Calculated properties

DFT (r2SCAN) predicts that CaPb₂IrO₆ (P2₁/c, no. 14) has a ΔHf of -1.5 eV atom⁻¹.

DFT (r2SCAN) gives Ta₄AuZnC₂ (P-6m2, no. 187) an average Bader volume per Ta atom of 13.5 Å³, an average Bader volume per Au atom of 21.9 Å³, an average Bader volume per Zn atom of 17.8 Å³ and an average Bader volume per C atom of 11.1 Å³.

DFT (r2SCAN) gives YCrIn5 (P4/mmm) a magnetization of 0.25 T and a spin polarization at the Fermi level of -9 %.

r2SCAN+U predicts that RbEuBr₃ (I4/mcm, no. 140) has an average europium spin moment with its induced spin polarisation included of 6.96 μ_B.